Computed values

When Mn impurity in ScAl (space group Pm-3m) (element-rich limits at μi = μi(pure element) or where a vacancy formation energy reaches zero, other compounds neglected) is calculated with optB86b-vdW on r2SCAN geometries (remark: the same calculation in r2SCAN missed its lab check; this route is in doubt), the equilibrium activation energy Q for diffusion via Sc vacancies in the Sc-rich limit, measured from its lowest-energy site is 4.00 eV, the activation energy for Al-vacancy-mediated diffusion at equilibrium under Sc-rich conditions, referenced to the most stable site is 3.15 eV, the activation energy for Sc-vacancy-mediated diffusion at equilibrium under Al-rich conditions, referenced to the most stable site is 1.67 eV and the equilibrium activation energy Q for diffusion via Al vacancies in the Al-rich limit, measured from its lowest-energy site is 4.63 eV.